DFT results

r²SCAN gives Zn3TiO5 in Pca21 a formation energy per atom of -2.15 eV per atom.
r²SCAN predicts that Ba3Rh8O16 in P-4m2 has a formation energy per atom of -1.33 eV per atom.
r²SCAN predicts that Ba3Sn3Bi4 in R3m has a formation energy per atom of -0.50 eV per atom.
r²SCAN predicts that LaFe4Ga8 in I4/mmm has a formation energy per atom of -0.24 eV per atom.
r²SCAN+rVV10 gives AlSnN in P3m1 a formation energy per atom of -1.00 eV per atom.
r²SCAN gives GeSe2S in Cc a formation energy per atom of -0.23 eV per atom.
r²SCAN+U gives NiZr2O5 in Cmmm a formation energy per atom of -3.12 eV per atom.
r²SCAN predicts that AgSc(TeO3)2 in P-3 has a formation energy per atom of -1.58 eV per atom.